Task: estimate the GGA-PBEsol result for a (0 1 0) slab of lithium tantalum niobium oxide (Li2TaNbO6) (space group Amm2) (6.6 Å thick layer).
Answer: mean nearest-neighbour (NN) spacing 1.866 Å, slab thickness d between the centres of the outermost atoms 6.076 Å and shortest interatomic distance 1.816 Å

Task: estimate the LDA result for a (0 1 0) slab of tantalum niobium tungsten oxide (TaNbW2O8) (space group Cmmm) (3.5 Å thick layer).
Answer: mean nearest-neighbour (NN) spacing 1.940 Å, slab thickness d between the centres of the outermost atoms 2.564 Å and shortest interatomic distance 1.890 Å

Q: What does PBE+D3(BJ) give for a sheet of BiSbSeTe2 (space group R3m) (2 layers)?
A: The mean nearest-neighbour (NN) spacing is 2.975 Å, the out-of-plane distance between the outermost atoms is 17.17 Å and the avg. interlayer spacing is 9.843 Å.

Task: estimate the PBE+D3(BJ) result for a sheet of beta-GaS (space group P63/mmc) (4 layers).
Answer: mean nearest-neighbour (NN) spacing 2.341 Å, out-of-plane distance between the outermost atoms 27.70 Å and avg. interlayer spacing 7.687 Å

Task: estimate the GGA-PBE result for the (11-20) surface of YCd2 (space group P6/mmm) (12.4 Å film).
Answer: mean nearest-neighbour (NN) spacing 3.023 Å, slab thickness d between the centres of the outermost atoms 10.22 Å and shortest interatomic distance 2.808 Å

Q: What does GGA-PBEsol give for a (0 1 0)-oriented Ga4As3Sb surface (space group Cm) (8.2 Å thick layer)?
A: The mean nearest-neighbour (NN) spacing is 2.464 Å, the slab thickness d between the centres of the outermost atoms is 7.125 Å and the shortest interatomic distance is 2.416 Å.

Q: What does GGA-PBEsol give for the (100) surface of HfNi2Si2 (space group I4/mmm) (5.6 Å film)?
A: The mean nearest-neighbour (NN) spacing is 2.323 Å, the slab thickness d between the centres of the outermost atoms is 4.159 Å and the shortest interatomic distance is 2.175 Å.

Task: estimate the PBE+D3(BJ) result for a sheet of ZrTiSe4 (space group P2/m) (2 layers).
Answer: mean nearest-neighbour (NN) spacing 2.588 Å, out-of-plane distance between the outermost atoms 9.212 Å and avg. interlayer spacing 5.989 Å

Q: What does GGA-PBE give for the (001) surface of PtCu4 (space group Immm) (19.7 Å film)?
A: The mean nearest-neighbour (NN) spacing is 2.552 Å, the slab thickness d between the centres of the outermost atoms is 18.36 Å and the shortest interatomic distance is 2.528 Å.

Q: What does GGA-PBE give for a (0 1 0) slab of Pd4Au3Ag2In3 intermetallic (space group Imm2) (12.6 Å thick layer)?
A: The mean nearest-neighbour (NN) spacing is 2.837 Å, the slab thickness d between the centres of the outermost atoms is 10.46 Å and the shortest interatomic distance is 2.776 Å.

Q: What does GGA-PBEsol give for a (1 0 0)-oriented tetragonal molybdenum(IV) oxide surface (6.9 Å thick layer)?
A: The mean nearest-neighbour (NN) spacing is 1.918 Å, the slab thickness d between the centres of the outermost atoms is 6.588 Å and the shortest interatomic distance is 1.874 Å.

Q: What does GGA-PBE give for a thin film exposing the (0001) face of silver copper oxide (AgCu3O2) (ca. 12 Å thick, in the ordered crystal's own setting, outermost O sites occupied by S)?
A: The mean nearest-neighbour (NN) spacing is 1.961 Å, the out-of-plane distance between the outermost atoms is 12.25 Å and the nearest-neighbor distance between a substituted site and the rest of the film is 2.136 Å.

Q: What does GGA-PBEsol give for a (11-20)-oriented PtCoO2 delafossite surface (4.2 Å thick layer)?
A: The mean nearest-neighbour (NN) spacing is 1.865 Å, the slab thickness d between the centres of the outermost atoms is 2.777 Å and the shortest interatomic distance is 1.827 Å.

Task: estimate the GGA-PBEsol result for the (10-10) surface of HfZr2N3 (space group P-3m1) (8.3 Å film).
Answer: mean nearest-neighbour (NN) spacing 2.140 Å, slab thickness d between the centres of the outermost atoms 7.037 Å and shortest interatomic distance 2.020 Å

Task: estimate the GGA-PBEsol result for the (110) surface of NbP (space group I41md) (5.9 Å film).
Answer: mean nearest-neighbour (NN) spacing 2.452 Å, slab thickness d between the centres of the outermost atoms 4.767 Å and shortest interatomic distance 2.363 Å

Q: What does GGA-PBEsol give for a (1 0 0) slab of zirconium oxide (ZrO2) (space group P42/nmc) (5.4 Å thick layer)?
A: The mean nearest-neighbour (NN) spacing is 2.061 Å, the slab thickness d between the centres of the outermost atoms is 3.822 Å and the shortest interatomic distance is 2.038 Å.

Q: What does GGA-PBE give for a (11-20) slab of indium gallium aluminum nitride (InGaAlN3) (space group P3m1) (9.9 Å thick layer)?
A: The mean nearest-neighbour (NN) spacing is 1.928 Å, the slab thickness d between the centres of the outermost atoms is 8.940 Å and the shortest interatomic distance is 1.798 Å.

Task: estimate the GGA-PBEsol result for a (1 0 0)-oriented tetragonal zirconium trialuminide surface (8.0 Å thick layer).
Answer: mean nearest-neighbour (NN) spacing 2.813 Å, slab thickness d between the centres of the outermost atoms 6.289 Å and shortest interatomic distance 2.774 Å

Task: estimate the LDA result for a (10-10) slab of tungsten titanium carbide (WTiC2) (space group R-3m) (3.5 Å thick layer).
Answer: mean nearest-neighbour (NN) spacing 2.023 Å, slab thickness d between the centres of the outermost atoms 2.466 Å and shortest interatomic distance 1.980 Å

Q: What does GGA-PBE give for the (001) surface of K3Cl2Br (space group Immm) (6.9 Å film)?
A: The mean nearest-neighbour (NN) spacing is 3.202 Å, the slab thickness d between the centres of the outermost atoms is 4.511 Å and the shortest interatomic distance is 3.190 Å.

Q: What does GGA-PBE give for the (111) surface of Ag (space group Fm-3m) (9.6 Å film)?
A: The mean nearest-neighbour (NN) spacing is 2.913 Å, the slab thickness d between the centres of the outermost atoms is 7.119 Å and the shortest interatomic distance is 2.905 Å.

Task: estimate the GGA-PBEsol result for a (11-20) slab of lead tin selenide (Pb2SnSe3) (space group P-3m1) (4.3 Å thick layer).
Answer: mean nearest-neighbour (NN) spacing 2.773 Å, slab thickness d between the centres of the outermost atoms 2.055 Å and shortest interatomic distance 2.724 Å

Q: What does GGA-PBEsol give for a (0 0 1) slab of Pd2Au intermetallic (space group Cmcm) (9.9 Å thick layer)?
A: The mean nearest-neighbour (NN) spacing is 2.749 Å, the slab thickness d between the centres of the outermost atoms is 7.963 Å and the shortest interatomic distance is 2.728 Å.

Q: What does rev-vdW-DF2 give for a sheet of CrNbSe4 (space group P2/m) (2 layers)?
A: The mean nearest-neighbour (NN) spacing is 2.512 Å, the out-of-plane distance between the outermost atoms is 9.349 Å and the avg. interlayer spacing is 6.143 Å.